HSE12 run on FrKCl2 (R-3m, no. 166) finished: volume per atom = 38 Å3/atom
HSE06 run on ZrAl3-type Pd3In, -1% uniaxial strain along [001] finished: volume per atom = 16 Å3/atom